Computed values

* Al(EtCp)(CH3) adsorbed on Al-terminated Ni2Al3(10-11): rev-vdW-DF2 (remark: this method missed its lab check; an adsorbate's ring lies on the surface, and has nearly left its metal) formation energy w.r.t. Al(s) + CH4(g) + H2(g) 6.19 eV
* extra O atom at an interstitial site near the amorphous Al2O3/amorphous InGa3Zn2O8 interface, 2.2 Å into the amorphous InGa3Zn2O8 from interface 1, bonded to 1 Al + 1 In + 1 Zn at charge +2, bonded to 2 Al + 1 Ga + 1 Zn at charge -2, Fermi level at the VBM of amorphous InGa3Zn2O8, against O2 molecules: r2SCAN (remark: one site in one model; includes a wider rearrangement of the stack; not converged with the cell's size; not checked against measurements) ΔHf (q = 0) 0.63 eV
* SiH3SiHSiH3_ad on the Si termination of tetragonal MoSi2(112) already bearing F adatoms at an areal density of 14.5 nm⁻², 1.24 nm² surface supercell: RPBE//rev-vdW-DF2 (remark: the same calculation in rev-vdW-DF2 missed its lab check on clean surfaces; the surface itself rearranges; the layer rearranges into a higher form than its reference, and a lower one may exist; the layer has a lower arrangement that the search missed; may include a further rebuilding of the surface) ΔE_form (ref. SiH4(g) and H2(g)) 1.93 eV, ΔΔE_ads vs. clean surface (positive = weaker binding) 2.20 eV
* interstitial O near the interface of Al2O3 on Al0.25Ga0.75N(0001), 3.8 Å into the amorphous Al2O3 from interface 1, the Ga face, (0001), of Al0.25Ga0.75N against Al2O3, bonded to 2 Al + 1 O at charge 0, bonded to 3 Al at charge -2, Fermi level at the VBM of Al0.25Ga0.75N, against O2 molecules: r2SCAN (remark: one site in one model; not checked against measurements) ΔHf (q = 0) 0.41 eV, ΔHf (q = -1) 1.32 eV, ΔHf (q = -2) 2.23 eV
* CH3C(CH3)NCHCHN surface species on a NiAl(100) slab with aluminum termination: rev-vdW-DF2 (remark: this method missed its lab check) formation energy relative to CH4(g), NH3(g) and H2(g) 3.08 eV
* single Cl-for-O substitution in an amorphous oxide with cation composition In:Ga:Zn = 2:3:1, site: O, original neighbors: Ga 1.88 Å, Ga 2.02 Å, Zn 2.12 Å, In 2.22 Å, Fermi level: CBM, reference states: ½Cl2 and ½O2: HSE06 (relaxed in HSE06) (remark: a learned potential made the glass; not checked against measurements; one site in one model; includes a lasting rearrangement of the glass) charged-state formation energy (q = +1) 2.33 eV
* C2H5 adsorbed on Mo(110) precovered with 8.9 Cl per nm², 1.12 nm² cell: RPBE//rev-vdW-DF2 (remark: the same calculation in rev-vdW-DF2 missed its lab check on clean surfaces) ΔE_form (ref. CH4(g) and H2(g)) 3.41 eV, ΔΔE_ads vs. clean surface (positive = weaker binding) 2.09 eV
* SiH2CH3(ads) on NbSi2(10-12) (Si-term., 3.9 N(CH3)2/nm² preadsorbed), 1.53 nm² surface supercell: rev-vdW-DF2 (remark: this method missed its lab check on clean surfaces; the surface itself rearranges) formation energy relative to CH4(g), SiH4(g) and H2(g) -0.36 eV, ΔΔE_ads vs. clean surface (positive = weaker binding) 0.49 eV
* SiH2 adsorbed on Si-terminated IrSi(011) (axes b < a < c) precovered with 15.3 Si per nm², 1.57 nm² cell: optB88-vdW//rev-vdW-DF2 (remark: the same calculation in rev-vdW-DF2 missed its lab check on clean surfaces; the surface itself rearranges; the layer is metastable) ΔE_form (ref. SiH4(g) and H2(g)) -0.80 eV
* O vacancy in amorphous In–Ge–O with a cation ratio In:Ge of 5:1, site mean, EF set to the CBM, μ = ½E(O2): DD-PBE0 (remark: a learned potential made the glass; not checked against measurements; some of its traps are shallow in r2SCAN, and may ionise in a larger cell; at some sites another trap is over 1 eV lower) charged-state formation energy (q = 0) 3.08 eV
* O interstitial in an amorphous Ga-Zn mixed oxide (Ga:Zn = 1:1 by moles of metal), site stable as a peroxide at charge 0, O coordinated by Ga (1.92 Å) and Ga (1.93 Å), its partner O by Zn (2.04 Å) and Zn (2.13 Å), with EF at the CBM and the chemical potential taken from ½O2: r2SCAN (remark: a learned potential made the glass; not checked against measurements, and a related check on crystals missed; one site in one model; may include the glass's own relaxation; includes a lasting rearrangement of the glass) charged-state formation energy (q = -2) -1.61 eV
* AlH(N(CH3)3) adsorbed on Al/Cu-terminated η2-CuAl(001) (axes b < c < a): rev-vdW-DF2 (remark: this method missed its lab check) formation energy ΔEf with respect to solid aluminum and gaseous CH4, NH3 and H2 1.30 eV